ordered In0.4Ga0.6P [No. 44], (100) slab, 6.0 Å thick film / GGA-PBE / IP: 5.36 eV
Ni-Ru-Cu-Al compound NiRuCuAl [No. 216], Ni-site Fe, substituted fraction x = 1/8 / PET-OMat-S (machine-learned potential) / ΔE_sub: -0.24 eV